Task: estimate the GGA-PBE result for Li3PSe4 (I-42m).
Answer: reciprocal of the direction-averaged inverse hole effective mass 1.035 m_0

Task: estimate the HSE06 hybrid DFT result for trigonal ordered Cs0.5K0.5SnP (No. 156) (1 + 1 superlattice).
Answer: calculated band gap 1.2 eV